Crystal	Symmetry	Functional	Mass density [g/cm³]	Energy relative to competing phases [meV atom⁻¹]	Cohesive energy (E_coh) [eV/atom]	D(EF) [per eV per atom]
Zr2UC3	P-3m1, trigonal	r²SCAN	9.06	11	7.38	0.30